[r2SCAN meta-GGA] C on Si's site with added H near the interface of nitrided SiO2 on the polar faces of 4H-SiC, 5.8 Å into the 4H-SiC from interface 1, the Si face, (0001), of 4H-SiC against nitrided SiO2 (remark: one site in one model; the same calculation in HSE06 missed its lab check): (+1/0) charge transition level above the VBM of 4H-SiC = 1.08 eV, (0/-1) charge transition level above the VBM of 4H-SiC = 2.33 eV